Formula, Symmetry, System, Method, Remark, Result
amorphous silicon oxyfluoride (SiOF) whose F atomic fraction is 7% (represented by Si36F8O68), -, "reaction Si-O + HCl → Si-Cl + H-O of one molecule with one Si-O bond, at one 1.62 Å bond picked for a low product, with the attacked Si bonded to 1 F and 3 O, and the leaving O to 2 Si at an angle of 135° to the bond, with the molecule beside it, before it reacts", r²SCAN+rVV10, the glass is a bond-switching model, "leaving-group distance d(Si–O_lg) at the attacked Si 1.62 angstrom; interatomic distance from the attacked Si center to the Cl of the reacting molecule 4.01 angstrom; Cl–H distance (Cl from the molecule, H the transferred atom) 1.28 angstrom; distance between the leaving-group oxygen and the transferring hydrogen 5.79 angstrom"
gas-phase dissociative ionization e⁻ + SiMe2(iBu) → SiMe(iBu)⁺ + CH3 + 2 e⁻, -, -, PBE0-D3(BJ)//ωB97X-D3(BJ), not checked against measurements, minimum energy thermochemically required for the reaction at 0 K 9.97 eV
Al_ad on Al-terminated RhAl(111) (CsCl type), -, "most stable termination, unreconstructed", DFT-PBEsol, the same calculation in r2SCAN missed its lab check on pure metals' adatoms; this ideal face wouldn't be stable in equilibrium, diffusion barrier E_m 0.93 eV
Nb(110) bearing 3.3 terrace F per nm², -, "etch step *NbF2 + *F → NbF3(g) (the Nb is an adatom, and takes F from the terrace), surface area of 1.23 nm² per cell", r²SCAN+rVV10, not checked against measurements; the open-shell product is less sure, reaction energy to the separated products 4.56 eV; E_des of the gaseous product 3.92 eV
(0001)-oriented β-Si3N4 with 6.0 NH2 and 6.0 NH surface species per nm², -, "band of the N-H stretch of weakly hydrogen-bonded NH bonded to two Si (2 modes per cell) at the reacting site before the step N-H* + MoCl5 → N-MoCl4* + HCl, in-plane cell area of 1.5 nm²", rev-vdW-DF2, such values missed their lab check in r2SCAN+rVV10, intensity-weighted mean harmonic frequency 3260 cm-1
the gas-phase dissociative ionization e⁻ + SiH2(NEt2) → SiH2 + NEt2⁺ (rearranged) + 2 e⁻, -, -, ωB97M-V//ωB97X-D3(BJ), not checked against measurements, minimum energy thermochemically required for the reaction at 0 K 7.90 eV
the gas-phase oxidative addition RhCl(PF3) + SiH4 → RhH(SiH3)Cl(PF3), -, -, ωB97M-V//ωB97X-D3(BJ), this method missed its lab check on activation energies, H(TS) − H(separated reactants) at 298 K for triplet step 2 of 2 62.1 kJ mol⁻¹
an extra Ru atom in amorphous MgSiO3, -, "charge 0, mean over cells' lowest sites", PBEsol on r²SCAN geometries, not checked against measurements; a learned potential made the glass; the glass settled further in some cells, insertion energy relative to bulk Ru 4.90 eV; solution energy relative to a free ruthenium atom -2.87 eV
SiO2 on (111) silicon, -, O atom (bonded to 2 Si at 1.60 to 1.72 Å with an angle of 129°; 2.3 Å from the defect's centre; 1.0 Å into the amorphous SiO2 from the interface) at interstitial H (charge -1; 0.5 Å into the amorphous SiO2 from the interface) in a stack, r²SCAN ΔSCF on HSE06 geometries, atoms' shifts narrowly missed their lab check; one small model of the interface, "ΔBE (O 1s, same atom, with defect minus without) -1.19 eV"
the gas-phase reaction MoOCl4 → MoCl4 + O, -, -, a collision-limit estimate on CCSD(T)//PBE0-D3(BJ) with Lindemann falloff, not checked against measurements, "lg(k_upper / s⁻¹) at 300 °C, 100 Pa of N2 -24.0"
TaC, Fm-3m, "randomly placed N atoms on C sites, 2.9 per 100 lattice sites, or 6% of the C sites", DFT-PBEsol, -, typical N–N NN distance 4.72 angstrom; typical separation of N from its nearest C neighbour 3.12 angstrom; typical separation of N from its nearest Ta neighbour 2.25 angstrom; typical C–C NN distance 3.13 angstrom; typical separation of C from its nearest Ta neighbour 2.21 angstrom; typical Ta–Ta NN distance 3.10 angstrom
the gas-phase reaction CH3NHCN → CH3 + NHCN, -, -, a collision-limit estimate on ωB97M-V//PBE0-D3(BJ) with Lindemann falloff, not checked against measurements, "lg(k_upper / s⁻¹) at 300 °C, 100 Pa of N2 -11.9"